{"formula": "Th4AsP2", "sg": "I-42d, tetragonal", "xc": "r2SCAN", "crystallographic density Dx [g/cm³]": 10.07, "decomposition energy (negative if stable) [meV per atom]": 202, "cohesive energy per atom [eV per atom]": 6.02, "DOS at EF [per eV per atom]": 0.94}
{"formula": "ZrLi2Ge2O7", "sg": "P-1, triclinic", "xc": "r2SCAN", "crystallographic density Dx [g/cm³]": 4.09, "cohesive energy per atom [eV per atom]": 5.45}